Simulation summary

Compound & System & Theory & Remark & Result \\
\hline
amorphous InGaZnO$_{4}$ generated with a cooling rate of 270 K/ps & 24 In atoms, pristine, quenched model 8 & r2SCAN with semicore states & such values missed their lab check, which had only other elements; a learned potential made the glass & mean size of the quadrupole coupling C_Q of ¹¹⁵In (over all) 219 MHz; mean size of the quadrupole coupling C_Q of ¹¹⁵In (over the 15 bonded to 5 O) 231 MHz; mean size of the quadrupole coupling C_Q of ¹¹⁵In (over the 9 bonded to 6 O) 197 MHz \\
methylated amorphous SiO2 (a model of SiOCH), with 2.8 Si-CH3 and 1.4 OH per nm² & reaction C4H10O3P* + H2 → BuPO3H2 + H* at a full inhibitor layer of butylphosphonic acid (bound by BuPO3H2 + OH* → PC4H10O3* + H2O; 0.7 per nm²), 1.45 nm² cell & optB88-vdW//r2SCAN+rVV10 & r2SCAN+rVV10 missed its lab check on layers' densities and losses; one patch of a glass that a learned potential made; the slab may have a lower form & activation barrier (from the adsorbed state) 1.80 eV; transition-state energy (relative to the separated reactants) 1.66 eV; reaction energy (from the separated reactants to the adsorbed products) 1.02 eV; reaction energy (from the separated reactants to the separated products) 1.78 eV; desorption energy of the gaseous product 0.76 eV \\